DFT results

r²SCAN run on In-Ga-Zn oxide (amorphous, 1:2:1 metal atomic ratio), O atom (bonded to 3 In and 1 Zn; 2.78 Å from the defect) at interstitial H (charge -1; as a hydroxyl; nearest metals In at 2.5 Å, In at 2.6 Å, In at 2.6 Å, Ga at 2.9 Å and In at 3.0 Å) (remark: not checked against measurements; a learned potential made the glass; it may ionize in a larger cell; metals trap two of the electrons, and in HSE06 such forms are almost never as stable as charge +1; includes a lasting rearrangement of the glass; without the cell's charged background, about 0.2 eV higher per unit of positive charge; with the core hole its sign may differ) finished: initial-state O 1s core-level shift (CLS) from the mean O binding energy in the defect-free film = -0.21 eV, defect-induced initial-state shift in the O 1s binding energy of the same atom = 0.13 eV
r²SCAN run on InGaZnO4 in the amorphous state, O atom (bonded to 1 In, 1 Ga and 1 Zn; 2.93 Å from the defect) at an O vacancy (charge +2; the missing O was bonded to 2 In, 1 Ga and 1 Zn; nearest metals In at 2.3 Å, Zn at 2.4 Å, In at 2.5 Å, Ga at 2.8 Å and Zn at 3.3 Å) (remark: not checked against measurements; a learned potential made the glass; without the cell's charged background, about 0.2 eV higher per unit of positive charge; with the core hole its sign may differ) finished: initial-state O 1s core-level shift (CLS) from the mean O binding energy in the defect-free film = -0.44 eV, defect-induced initial-state shift in the O 1s binding energy of the same atom = 0.22 eV
r²SCAN run on a-In-Ga-O (cation ratio In:Ga = 1:2), O atom (bonded to 2 In and 1 Ga; 3.52 Å from the defect) at an O vacancy (charge 0; the missing O was bonded to 2 In and 1 Ga; nearest metals Ga at 1.6 Å, In at 1.9 Å, In at 2.4 Å, Ga at 3.0 Å and Ga at 3.4 Å) (remark: not checked against measurements; a learned potential made the glass; with the core hole its sign may differ) finished: initial-state O 1s core-level shift (CLS) from the mean O binding energy in the defect-free film = -0.49 eV, defect-induced initial-state shift in the O 1s binding energy of the same atom = -0.32 eV
r²SCAN run on In-Ga-Zn oxide (amorphous, 1:3:2 metal atomic ratio), O atom (bonded to 2 Ga and 1 Zn; 2.74 Å from the defect) at interstitial H (charge -1; as H on metal; nearest metals In at 1.8 Å, Zn at 2.0 Å, In at 2.8 Å, Ga at 2.9 Å and Zn at 3.2 Å) (remark: not checked against measurements; a learned potential made the glass; usually not the lowest form at this charge; without the cell's charged background, about 0.2 eV higher per unit of positive charge; with the core hole its sign may differ) finished: initial-state O 1s core-level shift (CLS) from the mean O binding energy in the defect-free film = -0.34 eV, defect-induced initial-state shift in the O 1s binding energy of the same atom = -0.02 eV